We ran r²SCAN on Pd4PtBi (space group C2/m) and found that its 4d-projected electron count per Pd site in the occupied bands is 9.3, its Pd 4d-band center vs. EF (occupied states) is -2.62 eV, its 5d-projected electron count per Pt site in the occupied bands is 9.1, its Pt 5d-band center vs. EF (occupied states) is -2.72 eV, its 6s-projected electron count per Bi site in the occupied bands is 1.7 and its Bi 6s-band center vs. EF (occupied states) is -11.41 eV.
We ran r²SCAN on Ti3P-type Nb3Si (space group P4_2/n, #86) and found that its 4d-projected electron count per Nb site in the occupied bands is 4.2, its Nb 4d-band center vs. EF (occupied states) is -2.06 eV, its 3p-projected electron count per Si site in the occupied bands is 2.9 and its Si 3p-band center vs. EF (occupied states) is -3.39 eV.
We ran r2SCAN+U+rVV10 on CrRbCs2Cl6 (space group Fm-3m, #225) and found that its 3p-projected electron count per Cl site in the occupied bands is 5.6 and its occupied Cl 3p band center relative to the valence band maximum is -1.25 eV.
We ran r²SCAN on Ga2Ir2Ba (space group I4/mmm, #139) and found that its 5p-projected electron count per Ba site in the occupied bands is 5.9, its Ba 5p-band center vs. EF (occupied states) is -13.20 eV, its 5d-projected electron count per Ir site in the occupied bands is 8.2, its Ir 5d-band center vs. EF (occupied states) is -2.44 eV, its 4s-projected electron count per Ga site in the occupied bands is 1.3 and its Ga 4s-band center vs. EF (occupied states) is -6.83 eV.
We ran r²SCAN on Mn2La2Si2N (space group C2/m, #12) and found that its 5d-projected electron count per La site in the occupied bands is 2.0, its La 5d-band center vs. EF (occupied states) is -2.67 eV, its 4f-projected electron count per La site in the occupied bands is 0.2, its La 4f-band center vs. EF (occupied states) is -1.95 eV, its 3d-projected electron count per Mn site in the occupied bands is 5.5 and its Mn 3d-band center vs. EF (occupied states) is -2.99 eV.
When ZrTiO4 (space group I41md) is calculated with r²SCAN, the 4d-projected electron count per Zr site in the occupied bands is 1.7, the occupied Zr 4d band center relative to the valence band maximum is -3.52 eV, the 3d-projected electron count per Ti site in the occupied bands is 1.9, the occupied Ti 3d band center relative to the valence band maximum is -3.38 eV, the 2p-projected electron count per O site in the occupied bands is 4.9 and the occupied O 2p band center relative to the valence band maximum is -2.50 eV.
We ran r2SCAN+rVV10 on La5Ge2Bi2 (space group Cmce, #64) and found that its 5d-projected electron count per La site in the occupied bands is 2.0, its 4f-projected electron count per La site in the occupied bands is 0.1, its La 4f-band center vs. EF (occupied states) is -1.51 eV, its 4s-projected electron count per Ge site in the occupied bands is 1.4, its Ge 4s-band center vs. EF (occupied states) is -7.90 eV and its 4p-projected electron count per Ge site in the occupied bands is 2.9.
When La4Re6O19 (space group I23) is calculated with r²SCAN, the 5d-projected electron count per La site in the occupied bands is 1.0, the La 5d-band center vs. EF (occupied states) is -5.38 eV, the 4f-projected electron count per La site in the occupied bands is 0.2, the La 4f-band center vs. EF (occupied states) is -4.15 eV, the 5d-projected electron count per Re site in the occupied bands is 4.5 and the Re 5d-band center vs. EF (occupied states) is -5.15 eV.